Q: What does r²SCAN+rVV10 give for the reaction O-H* + Ti(NMe2)4 → O-Ti(NMe2)3* + HNMe2 (Ti(NMe2)4 = tetrakis(dimethylamido)titanium) on OH-covered Cu₂O(100) (5.6 bridging OH per nm²), a model for native Cu oxide (1.43 nm² of surface per supercell) (remark: this method missed its lab check on barriers)?
A: The activation energy from the adsorbed state is 0.17 eV and the apparent barrier (transition state vs. separated reactants) is -0.98 eV.

Q: What does HSE06-D3(BJ)//r²SCAN+rVV10 give for the reaction SiHCl(g) + H* → SiH2Cl* (insertion in a surface bond) at a surface Si atom on Si(111):H (simulation box cross-sectional area: 1.15 nm2) (remark: not checked against measurements)?
A: The energy barrier relative to the adsorbed reactants is 0.04 eV, the ΔE‡ relative to separated reactants is -0.82 eV and the reverse barrier height is 1.83 eV.

Q: What does ωB97M-V//r²SCAN+rVV10 give for the ligand transfer O* + SO2Cl2 → O-SO2Cl* + Cl*, which hands Cl to a top Si atom (originally bonded to 4 O) on a-SiO₂ with 1.4 free OH/nm² (periodic surface cell, 1.45 nm² in area) (remark: not checked against measurements; one patch of a glass that a learned potential made; the site is in a strained three-membered ring; the surface is metastable, as it has a lower form)?
A: The activation barrier relative to the adsorbed state is 2.52 eV, the energy of the transition state relative to the isolated reactants is 1.84 eV, the Ea,rev is 3.46 eV and the effective barrier, defined as the largest rise from any state to a later state is 2.52 eV.

Task: estimate the r²SCAN+rVV10 result for the etch step Br2(g) → Br (on 1 Mg) + Br (on 1 O) (Br2 breaking its Br-Br bond) on bare MgO(100) (1.41 nm² cell) (remark: not checked against measurements).
Answer: activation barrier relative to the adsorbed reactants 1.06 eV, E(TS) − E(separated reactants) 0.17 eV and overall Ea (max. rise from any state to a later state) 1.06 eV

Task: estimate the rev-vdW-DF2//r²SCAN+rVV10 result for the reaction CH3O3S* + H* → MeSO3H at a full inhibitor layer of methanesulfonic acid (bound by MeSO3H + NH2* → CH3SO3* + NH3; 3.4 per nm²) on a-Si₃N₄ with 4.3 NH₂/nm² and 4.3 NH/nm² (1.16 nm² of surface per supercell) (remark: r2SCAN+rVV10 missed its lab check on layers' densities and losses; a lower path may exist; its edge-sharing tetrahedra may be unusually reactive; one patch of a glass that a learned potential made; the slab has a lower form).
Answer: ΔE‡ 3.01 eV

Q: What does HSE06-D3(BJ)//r²SCAN+rVV10 give for the reaction BH2* → BH* + H* (decomposition of an adsorbed fragment; the group's H moves to a surface C atom that is two bonds from its site) at two neighbouring atoms of a step's edge (C-BH2 and bare C) on otherwise hydrogen-covered (0001) face of 4H-SiC with bilayer steps (slab model with a 2.62 nm² lateral cell) (remark: r2SCAN+rVV10 missed its lab check on barriers)?
A: The E_act is 0.87 eV.

Q: What does RPBE//r²SCAN+rVV10 give for the reaction AlMe3 → AlMe2* + Me* (AlMe3 = trimethylaluminium) on clean (100) surface of TiN (1.16 nm² of surface per supercell) (remark: r2SCAN+rVV10 missed its lab check on barriers)?
A: The activation energy from the adsorbed state is 1.49 eV and the apparent barrier (transition state vs. separated reactants) is 0.99 eV.

Q: What does optB88-vdW//r²SCAN+rVV10 give for the reaction InCp → In* + C5H5* (InCp = (cyclopentadienyl)indium) on a-Al₂O₃ (7.2 OH/nm²) (1.11 nm² of surface per supercell) (remark: r2SCAN+rVV10 missed its lab check on barriers; a higher saddle may lie on the way; one patch of a glass that a learned potential made; other bonds change too; the adsorbed molecule has a nearly broken bond; the slab has a lower form)?
A: The activation energy from the adsorbed state is 1.02 eV.